DFT results

trigonal InGeO₃ in P3̄1m, No. 162
functional: DFT (PBEsol)
static permittivity: 10

tetragonal GaCuI₄ in I4̄, No. 82, pressure: 0.5 GPa
functional: HSE06 hybrid DFT
lowest optical phonon at the zone centre (negative if imaginary): 36.76 cm⁻¹

SrCaYAgSe4 in P2/m, -0.8% biaxial strain in the (001) plane
functional: HSE06 hybrid DFT
theoretical band gap: 1.8 eV

trigonal BeSrSbH in P3m1, No. 156
functional: HSE06 hybrid DFT
theoretical band gap: 2.0 eV

orthorhombic PtRhMoW in Pmmm, No. 47
functional: r2SCAN meta-GGA
bulk modulus: 307 GPa

YInGaAlN4 in Pm
functional: DFT (PBEsol)
energy of formation: -0.8 eV per atom

rhombohedral Mg₂HgBeSe₄ in R3m, No. 160
functional: DFT (PBEsol)
remark: without LO-TO splitting
top optical phonon: 513 cm⁻¹

orthorhombic VNO₂F₆ in Cmmm, No. 65, pressure: 4 GPa
functional: vdW-DF2
remark: without LO-TO splitting
top optical phonon: 2198 cm⁻¹